{"formula": "HfTiIr4Zn2", "sg": "I-4m2", "xc": "OFR2", "DOS near EF (about ±0.4 eV) [states/eV per atom]": 0.415}
{"formula": "Co11Si5", "sg": "Pm-3m", "xc": "PBEsol", "DOS near EF (about ±0.4 eV) [states/eV per atom]": 1.113, "spin polarization ratio near the Fermi energy [%]": -57.97, "C11 [GPa]": 231.4, "C12 [GPa]": 243.2, "C44 [GPa]": 142.4, "maximum site-projected spin moment [Bohr magnetons]": 1.345}
{"formula": "ZrNb3Se8", "sg": "R-3m", "xc": "GFN1-xTB (tight binding)", "remark": "doubtful: it relaxed to a cell whose proportions differ from the given one's by over 8%", "DOS near EF (about ±0.4 eV) [states/eV per atom]": 1.067}
{"formula": "Pt2PdSe6", "sg": "P-31m", "case": "P-31m order with 67% unlike pairs", "xc": "OFR2", "DOS near EF (about ±0.4 eV) [states/eV per atom]": 0.293}
{"formula": "UCo2Si2", "sg": "Fmmm", "xc": "mBEEF", "DOS near EF (about ±0.4 eV) [states/eV per atom]": 0.966, "spin polarization ratio near the Fermi energy [%]": 32.29, "maximum site-projected spin moment [Bohr magnetons]": 1.954}
{"formula": "BaPd4O8", "sg": "R-3m", "xc": "PBEsol", "DOS near EF (about ±0.4 eV) [states/eV per atom]": 0.825}
{"formula": "Ta2AsP", "sg": "Imm2", "case": "Imm2 order with 17% unlike pairs", "xc": "MS-B86bl", "DOS near EF (about ±0.4 eV) [states/eV per atom]": 0.194}
{"formula": "Sr3FeNb2O9", "sg": "P-3m1", "xc": "PBEsol", "DOS near EF (about ±0.4 eV) [states/eV per atom]": 0.163, "spin polarization ratio near the Fermi energy [%]": -96.15, "maximum site-projected spin moment [Bohr magnetons]": 3.574}
{"formula": "WTi2IrO8", "sg": "Cmm2", "case": "+1.5% uniaxial strain along [001]", "xc": "LDA", "DOS near EF (about ±0.4 eV) [states/eV per atom]": 0.268}
{"formula": "HfTiZr2Ta4Ge4", "sg": "P4mm", "xc": "BLYP", "DOS near EF (about ±0.4 eV) [states/eV per atom]": 0.556}
{"formula": "pyrite palladium diselenide", "case": "at 4 GPa", "xc": "PBEsol", "DOS near EF (about ±0.4 eV) [states/eV per atom]": 0.549}
{"formula": "MnPdNi4", "sg": "F-43m", "case": "spins up-up-down-down", "xc": "HISS", "remark": "doubtful: the cells may be in different spin or electronic states, so their differences needn't come from the stated change", "DOS near EF (about ±0.4 eV) [states/eV per atom]": 0.257, "maximum site-projected spin moment [Bohr magnetons]": 4.492, "ΔE vs. the calculation with initially parallel spins [meV per Mn atom]": -574.3}
{"formula": "CsCl-type FeCo", "xc": "WC", "DOS near EF (about ±0.4 eV) [states/eV per atom]": 0.870, "spin polarization ratio near the Fermi energy [%]": -64.23, "maximum site-projected spin moment [Bohr magnetons]": 2.786, "measured": "ordered moment 2.8 μB (for Fe, ordered alloy, approximate, neutron diffraction and magnetization)"}
{"formula": "Sn2V2STe7", "sg": "P3m1", "xc": "r²SCAN+D3(BJ)", "DOS near EF (about ±0.4 eV) [states/eV per atom]": 0.501, "spin polarization ratio near the Fermi energy [%]": 22.26, "maximum site-projected spin moment [Bohr magnetons]": 1.410}
{"formula": "CaCu2O3", "sg": "Pmmn", "case": "+3% uniaxial strain along [100]", "xc": "HSE06", "DOS near EF (about ±0.4 eV) [states/eV per atom]": 0.205, "strain energy Es [meV atom⁻¹]": 5.367, "longitudinal stress in uniaxial tension (+) or compression (−) [GPa]": 4.612}
{"formula": "Li2GaMnSe4", "sg": "P2/m", "case": "spins alternating (010) planes", "xc": "r2SCAN", "DOS near EF (about ±0.4 eV) [states/eV per atom]": 0.295, "maximum site-projected spin moment [Bohr magnetons]": 3.818}
{"formula": "ScTi2B6", "sg": "P6/mmm", "xc": "HSE06", "DOS near EF (about ±0.4 eV) [states/eV per atom]": 0.158, "modulus of rigidity (Hill average) [GPa]": 263.8, "VRH Young's modulus [GPa]": 583.2, "C11 [GPa]": 660.4, "C12 [GPa]": 51.02, "C13 [GPa]": 88.16}
{"formula": "CrAl", "sg": "Pm-3m", "xc": "r2SCAN", "DOS near EF (about ±0.4 eV) [states/eV per atom]": 0.447, "modulus of rigidity (Hill average) [GPa]": 68.49, "VRH Young's modulus [GPa]": 169.6, "maximum site-projected spin moment [Bohr magnetons]": 3.592, "VRH Poisson's ratio": 0.238}
{"formula": "CoPd4", "sg": "I4/mmm", "case": "spins up-up-down", "xc": "PBEsol", "DOS near EF (about ±0.4 eV) [states/eV per atom]": 1.578, "spin polarization ratio near the Fermi energy [%]": -10.47, "maximum site-projected spin moment [Bohr magnetons]": 1.999}
{"formula": "Zr8Rh2FeNi", "sg": "P42_12", "xc": "r2SCAN", "DOS near EF (about ±0.4 eV) [states/eV per atom]": 1.117}
{"formula": "Co3AgPd2Sb6", "sg": "R-3", "xc": "HSE06", "DOS near EF (about ±0.4 eV) [states/eV per atom]": 0.469}
{"formula": "URh2Si2", "sg": "Fmmm", "case": "+2.25% biaxial strain in the (110) plane, other dimensions held", "xc": "HSE06", "DOS near EF (about ±0.4 eV) [states/eV per atom]": 0.348, "maximum site-projected spin moment [Bohr magnetons]": 2.154, "measured": "unstrained URh2Si2 (ThCr2Si2 type, I4/mmm): ordered moment 1.95 μB (for U)"}
{"formula": "Ca2Ag8BiSb", "sg": "P-4m2", "case": "+4.5% shear strain between [100] and [001]", "xc": "PBEsol", "DOS near EF (about ±0.4 eV) [states/eV per atom]": 0.334, "strain energy Es [meV atom⁻¹]": 4.508, "shear stress [GPa]": 1.533}
{"formula": "Nb4IrRhAl6", "sg": "P-3m1", "xc": "vdW-DF3-opt1", "DOS near EF (about ±0.4 eV) [states/eV per atom]": 0.560}